DFT results

formula & space group & system & method & remark & result \\
\hline
m-zirconium(IV) oxide & - & Tc_Zr, spin-polarized, total moment 1 μB at charge state +2 and 2 μB at charge state +1 & DD-r2SCAN & the host also self-traps holes; such barriers missed their lab check, and real ones can be far lower & classical capture barrier from the configuration-coordinate curves (hole capture at charge +1) 0.06 eV; Marcus capture barrier (hole capture at charge +1) 0.04 eV \\
monoclinic hafnium(IV) oxide & - & Ba_Hf–F_O, O site surrounded by 3 Hf atoms averaging 2.08 Å away, m_tot(q = -2) = 1 μB, m_tot(q = -3) = 0 μB & DFT-r2SCAN & it has rearranged away from the named sites; one charge is never the lowest (negative U); one charge would lose its carrier to a band; such barriers missed their lab check, and real ones can be far lower & classical capture barrier from the configuration-coordinate curves (electron capture at charge -2) 0.24 eV; Marcus capture barrier (electron capture at charge -2) 0.24 eV \\
alpha-quartz SiO2 & P3221 & vacancy of O next to a vacancy of O, net spin 1 μB at charge +1 and 0 μB at charge 0, in a metastable form at charge 0 & DFT-r2SCAN & one charge is never the lowest (negative U); such barriers missed their lab check, and real ones can be far lower & classical capture barrier from the configuration-coordinate curves (electron capture at charge +1) 0.26 eV; Marcus capture barrier (electron capture at charge +1) 0.19 eV; classical capture barrier from the configuration-coordinate curves (hole capture at charge 0) 2.47 eV; Marcus capture barrier (hole capture at charge 0) 1.90 eV \\
hexagonal lanthanum sesquioxide & - & C_La, total magnetic moment 0 μB for q = -1 and 1 μB for q = -2, metastable configuration at q = -1 & HISS & it has rearranged away from the named sites; one charge is never the lowest (negative U); the same atoms are lower as another defect; from an extrapolated curve; such barriers missed their lab check, and real ones can be far lower & classical capture barrier from the configuration-coordinate curves (electron capture at charge -1) 0.04 eV; Marcus capture barrier (electron capture at charge -1) 0.05 eV \\
β-trisilicon tetranitride & - & Ti_Si–H_i, total magnetic moment 0 μB for q = +1 and 1 μB for q = 0, metastable configuration at q = 0 & DFT-HSE06 & from an extrapolated curve; such barriers missed their lab check, and real ones can be far lower & classical capture barrier from the configuration-coordinate curves (electron capture at charge +1) 1.78 eV \\
wurtzite ZnO & P63mc & As on O's site, net spin 1 μB at charge +2 and 2 μB at charge +1, in a metastable form at charge +2 & DFT-r2SCAN & one charge is never the lowest (negative U); one charge would lose its carrier to a band; such barriers missed their lab check, and real ones can be far lower & classical capture barrier from the configuration-coordinate curves (hole capture at charge +1) 0.29 eV \\
bixbyite In2O3 & Ia-3 & Tc on In's site, on the In site with 6 O neighbours at a mean 2.18 Å, net spin 2 μB at charge +2 and 3 μB at charge +1, in a metastable form at charge +2 & DD-r2SCAN & the host also self-traps holes; from an extrapolated curve; such barriers missed their lab check, and real ones can be far lower & classical capture barrier from the configuration-coordinate curves (hole capture at charge +1) 0.02 eV \\
HfZrO4 & Pc & interstitial N, net spin 1 μB at charge +2 and 0 μB at charge +1, in a metastable form at charge +1 & DFT-HSE06 & from an extrapolated curve; such barriers missed their lab check, and real ones can be far lower & classical capture barrier from the configuration-coordinate curves (electron capture at charge +2) 0.99 eV \\
CuAu-type InGaAs2 & - & Ag_Ga, spin-polarized, total moment 0 μB at charge state 0 and 1 μB at charge state -1 & HISS & the spin is unsure; such barriers missed their lab check, and real ones can be far lower & classical capture barrier from the configuration-coordinate curves (electron capture at charge 0) 0.87 eV; Marcus capture barrier (electron capture at charge 0) 1.39 eV; classical capture barrier from the configuration-coordinate curves (hole capture at charge -1) 0.07 eV; Marcus capture barrier (hole capture at charge -1) 0.03 eV \\
anatase (titanium(IV) oxide) & - & N_O, total magnetic moment 2 μB for q = +3 and 1 μB for q = +2, metastable configuration at q = +3 & DD-r2SCAN & one charge is never the lowest (negative U); one vibration describes it poorly; the host also self-traps holes; such barriers missed their lab check, and real ones can be far lower & classical capture barrier from the configuration-coordinate curves (hole capture at charge +2) 0.00 eV; Marcus capture barrier (hole capture at charge +2) 0.00 eV \\
elemental silicon & - & In_Si–Te_Si, spin-polarized, total moment 0 μB at charge state +1 and 1 μB at charge state 0 & DFT-r2SCAN & depends on the cell's size; from an extrapolated curve; such barriers missed their lab check, and real ones can be far lower & classical capture barrier from the configuration-coordinate curves (hole capture at charge 0) 1.89 eV \\
gallium mononitride & - & Be_Ga–Ca_Ga, spin-polarized, total moment 0 μB at charge state 0 and 1 μB at charge state -1 & DFT-HSE06 & the carrier changes its orbital on the way; one vibration describes it poorly; from an extrapolated curve; such barriers missed their lab check, and real ones can be far lower & classical capture barrier from the configuration-coordinate curves (electron capture at charge 0) 0.18 eV \\
2H-MoS2 & P63/mmc & F on S's site, net spin 0 μB at charge +1 and 1 μB at charge 0 & HISS & the carrier changes its orbital on the way; from an extrapolated curve; such barriers missed their lab check, and real ones can be far lower & classical capture barrier from the configuration-coordinate curves (electron capture at charge +1) 0.57 eV \\
α-quartz germanium(IV) oxide & P3_121 & Hf_Ge, spin-polarized, total moment 1 μB at charge state +1 and 0 μB at charge state 0 & DFT-HSE06 & such barriers missed their lab check, and real ones can be far lower & classical capture barrier from the configuration-coordinate curves (electron capture at charge +1) 2.49 eV \\
4H-SiC & P63mc & Si on C's site next to interstitial H, on the hexagonal site of C, net spin 0 μB at charge +1 and 1 μB at charge 0, in a metastable form at charge +1 & DFT-r2SCAN & one charge is never the lowest (negative U); one vibration describes it poorly; such barriers missed their lab check, and real ones can be far lower & classical capture barrier from the configuration-coordinate curves (hole capture at charge 0) 0.57 eV \\
alpha-Al2O3 & R-3c & C on O's site, net spin 1 μB at charge +5 and 0 μB at charge +4, in a metastable form at charge +4 & DFT-r2SCAN & it has rearranged away from the named sites; one charge is never the lowest (negative U); the same atoms are lower as another defect; an unsure charge correction; one charge would lose its carrier to a band; such barriers missed their lab check, and real ones can be far lower & classical capture barrier from the configuration-coordinate curves (hole capture at charge +4) 0.62 eV \\
aluminium nitride & - & Os_Al, spin-polarized, total moment 3 μB at charge state -2 and 2 μB at charge state -3 & DFT-r2SCAN & such barriers missed their lab check, and real ones can be far lower & classical capture barrier from the configuration-coordinate curves (electron capture at charge -2) 0.10 eV; Marcus capture barrier (electron capture at charge -2) 0.10 eV \\
cadmium(II) telluride & - & Cr_Cd, spin-polarized, total moment 3 μB at charge state +1 and 4 μB at charge state 0 & DFT-HSE06 & from an extrapolated curve; such barriers missed their lab check, and real ones can be far lower & classical capture barrier from the configuration-coordinate curves (electron capture at charge +1) 1.63 eV; Marcus capture barrier (electron capture at charge +1) 1.91 eV; classical capture barrier from the configuration-coordinate curves (hole capture at charge 0) 0.03 eV; Marcus capture barrier (hole capture at charge 0) 0.03 eV \\
zinc-blende GaP & F-43m & Sn on P's site, net spin 1 μB at charge 0 and 0 μB at charge -1 & HISS & from an extrapolated curve; such barriers missed their lab check, and real ones can be far lower & classical capture barrier from the configuration-coordinate curves (electron capture at charge 0) 1.79 eV; classical capture barrier from the configuration-coordinate curves (hole capture at charge -1) 0.27 eV \\
gallium monoarsenide & - & Ir_Ga, spin-polarized, total moment 2 μB at charge state 0 and 3 μB at charge state -1 & DFT-r2SCAN & the spin is unsure; the carrier changes its orbital on the way; from an extrapolated curve; such barriers missed their lab check, and real ones can be far lower & classical capture barrier from the configuration-coordinate curves (hole capture at charge -1) 0.80 eV \\
tetragonal SrTiO3 & I4/mcm & Ir on Ti's site, net spin 2 μB at charge +1 and 1 μB at charge 0 & HISS & depends on the cell's size; may include a distortion of the host itself; from an extrapolated curve; such barriers missed their lab check, and real ones can be far lower & classical capture barrier from the configuration-coordinate curves (electron capture at charge +1) 0.31 eV; classical capture barrier from the configuration-coordinate curves (hole capture at charge 0) 0.27 eV \\
rutile tin(IV) oxide & - & Zn_Sn, spin-polarized, total moment 1 μB at charge state -1 and 0 μB at charge state -2 & DFT-r2SCAN & such barriers missed their lab check, and real ones can be far lower & classical capture barrier from the configuration-coordinate curves (electron capture at charge -1) 0.14 eV \\
tetragonal zirconium(IV) silicate & I4_1/amd & V_Si, total magnetic moment 0 μB for q = -2 and 1 μB for q = -3, metastable configuration at q = -3 & DFT-HSE06 & one charge is never the lowest (negative U); such barriers missed their lab check, and real ones can be far lower & classical capture barrier from the configuration-coordinate curves (electron capture at charge -2) 0.02 eV; Marcus capture barrier (electron capture at charge -2) 0.02 eV \\
monoclinic indium gallium zinc oxide & P2/m & Ga_Zn–V_In, ordered cation arrangement, at the In site with 6 O nearest neighbours, mean distance 2.19 Å, net magnetization 2 μB in charge state +2 and 1 μB in charge state +1 & DD-r2SCAN & the same atoms are lower as another defect; from an extrapolated curve; such barriers missed their lab check, and real ones can be far lower & classical capture barrier from the configuration-coordinate curves (electron capture at charge +2) 0.46 eV; classical capture barrier from the configuration-coordinate curves (hole capture at charge +1) 0.00 eV \\
zinc-blende AlAs & F-43m & interstitial H, net spin 0 μB at charge +1 and 1 μB at charge 0 & DFT-r2SCAN & a lower electronic state was found; one charge is never the lowest (negative U); one vibration describes it poorly; from an extrapolated curve; such barriers missed their lab check, and real ones can be far lower & classical capture barrier from the configuration-coordinate curves (electron capture at charge +1) 0.11 eV; Marcus capture barrier (electron capture at charge +1) 0.11 eV; Marcus capture barrier (hole capture at charge 0) 0.00 eV \\
β-Ga2O3 & C2/m & Pd on Ga's site, on the Ga site with 6 O neighbours at a mean 2.00 Å, net spin 1 μB at charge 0 and 2 μB at charge -1 & DFT-HSE06 & such barriers missed their lab check, and real ones can be far lower & classical capture barrier from the configuration-coordinate curves (electron capture at charge 0) 0.01 eV; Marcus capture barrier (electron capture at charge 0) 0.01 eV \\
BN & F-43m & B on N's site, net spin 1 μB at charge +1 and 2 μB at charge 0 & DFT-r2SCAN & the spin is unsure; from an extrapolated curve; such barriers missed their lab check, and real ones can be far lower & classical capture barrier from the configuration-coordinate curves (electron capture at charge +1) 2.00 eV; classical capture barrier from the configuration-coordinate curves (hole capture at charge 0) 0.02 eV \\